Computed values

first intermediate in the aqueous cleavage of the Si-O bond of Si((CH2)3NH2)(OH)2-OSiH3 (a cluster model of a low-k film or a silane's monolayer) by acid hydrolysis with H3O⁺, 3 further explicit waters, etchant at 1 mol/L, associative path; at this point: adduct by B3LYP-D4/C-PCM -> internuclear distance of the scissile Si–O bond to the leaving group 1.736 Å
θ-Al2O3 (C2/m), N on O's site next to Si on Al's site, in its lowest form at each charge by hybrid DFT (HSE06) (remark: not checked against measurements) -> formation energy relative to the unstrained crystal at -1.5% hydrostatic volume strain, defect charge 0 -10 meV, formation energy relative to the unstrained crystal at +1.5% hydrostatic volume strain, defect charge 0 10 meV, formation enthalpy change of the defect in charge state 0 with -2% equibiaxial strain in the (001) plane 40 meV, formation enthalpy change of the defect in charge state 0 with +2% equibiaxial strain in the (001) plane -22 meV, ΔE^f (q = 0, σ ∥ [100], ε = -1%) 30 meV, ΔE^f (q = 0, σ ∥ [100], ε = +1%) -29 meV
SiI2N(CH3)2* on tetragonal MoSi2(110) (Mo/Si termination) by rev-vdW-DF2 (remark: an adsorbate has partly split; some starts fell apart, so it may be short-lived) -> Bader charge on the adsorbate (net) -0.41 e, ΔΦ upon adsorption (1 adsorbate per 1.25 nm²) -0.27 eV, wavenumber of the stiffest harmonic adsorbate mode 3027 cm⁻¹
gas-phase formation of Ru(CH3O)2F3 and HF from Ru(CH3O)F4 and CH3OH by protonolysis by collision-limit rate theory on PBE0-D3(BJ)//ωB97X-D3(BJ) (remark: the same calculation in ωB97M-V missed its lab check on rates; no saddle was found, and the real rate may be far lower; a ground state's spin is unsure; needs a change of spin, so may be far slower) -> log10 of an upper bound on the rate constant in cm³ molecule⁻¹ s⁻¹ (100 °C, quartet path, high-pressure limit) -9.5, log10 of an upper bound on the rate constant in cm³ molecule⁻¹ s⁻¹ (200 °C, quartet path, high-pressure limit) -9.7, log10 of an upper bound on the rate constant in cm³ molecule⁻¹ s⁻¹ (300 °C, quartet path, high-pressure limit) -9.8, log10 of an upper bound on the rate constant in cm³ molecule⁻¹ s⁻¹ (400 °C, quartet path, high-pressure limit) -9.9
the aqueous cleavage of the Hf-N bond of HfF3-NHHf(OH)3 (a cluster model of the oxidised surface of a nitride of Hf) by HCl, 3 further explicit waters, etchant at 1 mol/L, its parts already together, a path on which the metal first binds the new group by PBE0-D3(BJ)/SMD//B3LYP-D4 (remark: this method missed its lab check; the metal has fewer neighbors than in many solids, so may react far more easily than its film; the metal may hold too few waters; ωB97M-V's barriers on metals are below measured ones; forms with a further bridge, which can be much lower, were left out) -> overall free-energy barrier ΔG‡ (25 °C, largest climb from the reactants or any earlier minimum) 60.6 kJ/mol, log10 of the per-bond transition state theory rate in s⁻¹ at 25 °C with 1 M preformed etchant complex 2.2
P vacancy near the HfO2/In-terminated InP(001) interface, 8.0 Å deep in InP, measured from interface 1 (upper cation-terminated (001) face of InP against HfO2), 4 In neighbours by hybrid DFT (HSE06) (remark: one site in one model; a metastable level; not converged with the cell's size; this method missed its lab check) -> (+2/+1) charge transition level above the a-HfO2 VBM 1.80 eV, conduction band minimum of amorphous HfO2 minus the (+2/+1) charge transition level 3.75 eV, E(+1/0) − EV, with EV of InP 1.18 eV, thermodynamic transition level (+1/0), energy below the conduction band edge of InP 0.15 eV, (+1/0) charge transition level above the a-HfO2 VBM 2.97 eV, conduction band minimum of amorphous HfO2 minus the (+1/0) charge transition level 2.58 eV
bare GaAs(110), reaction AlMe3 → AlMe2* + Me* (dissociative adsorption), 1.35 nm² cell by r2SCAN+rVV10 -> R(Al-As) in the transition-state geometry, new bond 2.44 Å, R(C-Ga) in the transition-state geometry, new bond 2.03 Å, transition-state interatomic distance of the Al–C bond broken in the reaction 2.63 Å, lower bound on the TS imaginary frequency 48 cm⁻¹
perovskite BaZrO3 with 2 Na substituting for Ba and 1 O vacancy per 8 formula units, energetically lowest arrangement found, zero-stress geometry, Pmm2, pseudocubic a ≤ b ≤ c (a shortest, c longest) by r2SCAN+rVV10 (remark: not checked against measurements; the cell is polar, so this may be a frozen ferroelectric's response; includes local shifts around the defects) -> polarization P from ionic displacements and formal charges 2.3 μC/cm2